DFT results

formula & theory & remark & result \\
\hline
vertical Mo$_{x}$W$_{1-x}$S$_{2}$ (x = 0.5)/BiTeI heterostructure of monolayers & r2SCAN+rVV10 & - & E$_{b}$ 13.6 meV Å⁻²; interlayer spacing 3.52 angstrom; potential step due to the interface dipole 0.0443 eV \\
Fm-3m Mg$_{2}$Ge(110) covered by P4$_{2}$/mnm IrO$_{2}$(100) & r2SCAN+rVV10 & - & closest atomic contact across the interface 1.93 angstrom; interface dipole potential step ΔV 2.40 eV \\
vertical Mo$_{x}$W$_{1-x}$Se$_{2}$ (x = 0.5)/WSe$_{2}$ heterostructure of monolayers & r2SCAN+rVV10 with HSE06 band edges & - & band offset CBM(Mo$_{0.5}$W$_{0.5}$Se$_{2}$) − CBM(WSe$_{2}$) -0.143 eV \\
Fd-3m LaNi$_{2}$(111)/P-6m2 GaSe(0001) & r2SCAN+rVV10 with HSE06 band edges & this method failed a lab check: a barrier's change between two metals on one substrate & Φ$_{Bn}$ 1.19 eV; Φ$_{Bp}$ 0.588 eV \\